Computed values

* gaseous BuPO3H2, name: butylphosphonic acid: B2GP-PLYP-D3(BJ)//ωB97X-D3(BJ) (remark: not checked against measurements; more diffuse functions might bind the anion more; the ion is at best metastable) EA_adiab -0.28 eV, anion vertical electron detachment energy (VEDE) 0.12 eV
* wurtzite Al₀.₆₇Sc₀.₃₃N containing 16.7 at.% indium relative to total cations, fully relaxed, single Al₂₄Sc₁₆In₈N₄₈ SQS, single domain: HSE06 (remark: the same calculation in r2SCAN+rVV10 missed its lab check) piezoelectric strain constant d33 19.3 pm/V, piezoelectric strain constant d31 -7.2 pm/V, piezoelectric strain constant d15 -2.9 pm/V, substrate-clamped piezoelectric response d33,f along c 10.59 pm/V
* isolated neutral Se–Nb atom pair, lowest electronic state found, relative to the separated-atom limit: scalar-relativistic PBE0 (remark: not checked against measurements) pair potential V(r) at r = 0.7 Å 659.2 eV, pair potential V(r) at r = 0.8 Å 405.2 eV, pair potential V(r) at r = 0.9 Å 259.4 eV, pair potential V(r) at r = 1 Å 168.6 eV, pair potential V(r) at r = 1.1 Å 110.2 eV, pair potential V(r) at r = 1.2 Å 72.24 eV
* isolated neutral Ga–Y atom pair, unrestricted formalism, lowest electronic state obtained: scalar-relativistic r2SCAN number of excess majority-spin electrons at a distance of 0.7 Å 4, number of excess majority-spin electrons at a distance of 0.8 Å 4, number of excess majority-spin electrons at a distance of 0.9 Å 4, number of excess majority-spin electrons at a distance of 1 Å 0.00, number of excess majority-spin electrons at a distance of 1.1 Å 0.00, number of excess majority-spin electrons at a distance of 1.2 Å 0.00